crystal, symmetry, functional, result
Sn2PbAgBr8, "P2/m, No. 10", r2SCAN+rVV10, N(E_F) including spin-orbit coupling 0.26 per eV per atom
UHSI, "R3m, No. 160", r2SCAN+rVV10, "m_e* (DOS) 8.4 mₑ; 300 K effective density of conduction-band states N_C 6.1e+20 cm^-3; energy difference from the first conduction band to the next with the same spin 0.08 eV; energy offset to the CBM of the other spin channel 0.74 eV; hole effective mass 6.4 mₑ; m*_DOS,h 7.9 mₑ"
Ba2TeI, "R-3m, No. 166", r2SCAN+rVV10, N(E_F) including spin-orbit coupling 0.45 per eV per atom
C15H17FN2O2, "P-1, No. 2", DFT-HSE06, computed E_g (direct) 4.09 eV; computed E_g^SOC 4.05 eV